Computed values

Formula & Symmetry & Method & Result \\
\hline
Ni2PdSb6 & P-31m & r2SCAN+rVV10 & cell volume per atom 21.9 Å³/atom \\
La4As3 & I-43d & r2SCAN+rVV10 & degree of elongation of the equilibrium particle shape 1; flatness of the minimum-surface-energy crystal shape 1; weighted surface energy γ̄ (Wulff shape) 1.10 J/m²; formation energy E$_f$ of 5 nm NPs -1.316 eV per atom; degree of sphericity of the equilibrium crystal habit 0.97; area fraction of {100} facets in the Wulff shape 11.9 % \\